At the DFT-r2SCAN level, cleavage fracture on a (10-10) plane decorated with C_N substitutional defects in AlN (#186) (wurtzite phase, C areal density 1.62 nm⁻² (1 per 4 in-plane primitive cells), neutral supercell, cleavage plane between atomic layers separated by 1.79 Å, mixed Al/N termination on each side, C on the relaxed cleavage surface) (remark: may depend on the slab's thickness; may be a surface state) shows an energy to raise an electron from the highest filled state to the vacuum level at the face with C of 5.15 eV.
According to DFT-r2SCAN, a (1 1 0) slab of SrF2 (#225) (fluorite phase, 16.4 Å slab model, atomic positions optimized in a (1×1) cell, cleaved between atomic layers separated by 2.05 Å, each face exposing strontium and fluorine) (remark: may be a surface state) has an ionization potential (IP) of the highest occupied state of 6.83 eV.